| formula | case | theory | remark | result |
|---|---|---|---|---|
| the sublimation 1/2 Ga2(C12H27O4Si)2(Me)4(s) → GaC14H33O4Si(g) (C12H27O4Si has SMILES CC(C)(C)O[Si]([O-])(OC(C)(C)C)OC(C)(C)C) | molecular crystal, space group Pnn2, 2 formula units per primitive cell, hypothetical packing copied from the Al analogue | r2SCAN+rVV10//rev-vdW-DF2 | the same calculation in rev-vdW-DF2 missed its lab check on differences between like compounds | static sublimation energy without vibrational contributions 160.1 kJ/mol; sublimation enthalpy at 298 K from the static energy with a −2RT correction 155.1 kJ/mol |
| solid Y(C12H22NO2)3 (C12H22NO2 has SMILES CCC(C=C([O-])C(C)(C)C)=NCCOC) | molecular crystal, space group P21/c, Z = 4 in the primitive cell, hypothetical structure based on the Er analogue | PBE0-D4//rev-vdW-DF2 | the same calculation in rev-vdW-DF2 missed its lab check on differences between like compounds | static sublimation energy without vibrational contributions 153.6 kJ/mol; sublimation enthalpy at 298 K from the static energy with a −2RT correction 148.6 kJ/mol; dispersion component (D4) of the static energy of sublimation 190.7 kJ/mol |
| solid W(C9H14Si)2 (C9H14Si has SMILES C[Si](C)(C)c1ccccc1) | molecular crystal, space group P212121, 4 formula units per primitive cell, hypothetical packing copied from the Cr analogue | rev-vdW-DF2 | this method missed its lab check on differences between like compounds; this functional's sublimation energies depend on the pseudopotentials | static sublimation energy without vibrational contributions 128.4 kJ/mol; sublimation enthalpy at 298 K from the static energy with a −2RT correction 123.5 kJ/mol; crystal dissociation energy into unrelaxed monomers 134.3 kJ/mol; negative of the monomer deformation energy in the crystal (−E_def) -5.9 kJ/mol |
| solid Y(phen)(acac)3 | molecular crystal, space group P21/c, Z = 4 in the primitive cell, hypothetical structure based on the Er analogue | PBE0-D4//rev-vdW-DF2 | the same calculation in rev-vdW-DF2 missed its lab check on differences between like compounds | static sublimation energy without vibrational contributions 181.8 kJ/mol; sublimation enthalpy at 298 K from the static energy with a −2RT correction 176.8 kJ/mol; dispersion component (D4) of the static energy of sublimation 170.8 kJ/mol |
| solid Os(C5H4Br)(C5H5) (C5H4Br has SMILES Brc1ccc[cH-]1) | molecular crystal, space group P21/m, Z = 2 in the primitive cell, hypothetical structure based on the Ru analogue | PBE0-D4//rev-vdW-DF2 | the same calculation in rev-vdW-DF2 missed its lab check on differences between like compounds | static sublimation energy without vibrational contributions 95.3 kJ/mol; heat of sublimation at 298 K 89.9 kJ/mol; dispersion component (D4) of the static energy of sublimation 102.9 kJ/mol |
| solid Ta(C5Me5)2H3 | crystal of discrete molecules packed in P21/c, 8 f.u. in the primitive cell | r2SCAN+rVV10//rev-vdW-DF2 | the same calculation in rev-vdW-DF2 missed its lab check on differences between like compounds | static sublimation energy without vibrational contributions 124.9 kJ/mol; sublimation enthalpy at 298 K from the static energy with a −2RT correction 119.9 kJ/mol |
| sublimation of 2 mol of solid HgI2 to 1 mol of gaseous Hg2I4 | 8-formula-unit primitive cell of the layered I41/amd crystal | r2SCAN+rVV10//rev-vdW-DF2 | the same calculation in rev-vdW-DF2 missed its lab check on differences between like compounds | static sublimation energy without vibrational contributions 143.6 kJ/mol; heat of sublimation at 298 K 138.6 kJ/mol |
| solid Lu(C12H22NO2)3 (C12H22NO2 has SMILES CCC(C=C([O-])C(C)(C)C)=NCCOC) | molecular crystal, space group P21/c, Z = 4 in the primitive cell, hypothetical structure based on the Er analogue | r2SCAN-D4//rev-vdW-DF2 | the same calculation in rev-vdW-DF2 missed its lab check on differences between like compounds | static sublimation energy without vibrational contributions 166.6 kJ/mol; sublimation enthalpy at 298 K from the static energy with a −2RT correction 161.6 kJ/mol; dispersion component (D4) of the static energy of sublimation 122.7 kJ/mol |
| solid Hf(C7H14NO)4 (C7H14NO has SMILES CC(C)N=C([O-])C(C)C) | molecular crystal, space group P-1, Z = 4 in the primitive cell, hypothetical structure based on the Zr analogue | PBE0-D4//rev-vdW-DF2 | the same calculation in rev-vdW-DF2 missed its lab check on differences between like compounds | static sublimation energy without vibrational contributions 124.3 kJ/mol; sublimation enthalpy at 298 K from the static energy with a −2RT correction 119.4 kJ/mol; dispersion component (D4) of the static energy of sublimation 151.2 kJ/mol |
| solid Y(C13H28N3)(C5H5)2 (C13H28N3 has SMILES CC(C)N=C([N-]C(C)C)N(C(C)C)C(C)C) | crystal of discrete molecules packed in P21/c, 4 f.u. in the primitive cell | r2SCAN+rVV10//rev-vdW-DF2 | the same calculation in rev-vdW-DF2 missed its lab check on differences between like compounds | static sublimation energy without vibrational contributions 147.2 kJ/mol; sublimation enthalpy at 298 K from the static energy with a −2RT correction 142.2 kJ/mol |
| solid Zn(tmeda)(C4H9)2 (C4H9 has SMILES C[CH-]CC) | crystal of discrete molecules packed in C2/c, 2 f.u. in the primitive cell | r2SCAN-D4//rev-vdW-DF2 | the same calculation in rev-vdW-DF2 missed its lab check on differences between like compounds | static sublimation energy without vibrational contributions 112.7 kJ/mol; sublimation enthalpy at 298 K from the static energy with a −2RT correction 107.7 kJ/mol; dispersion component (D4) of the static energy of sublimation 67.2 kJ/mol |